First-principles data

Q: What does DFT-r2SCAN give for the point defect Fe(Ir) (5-fold site) in Ir5Ge7 (I4mm) (1 in 15)?
A: The density of states within about 0.4 eV of the Fermi level is 0.401 states/eV per atom.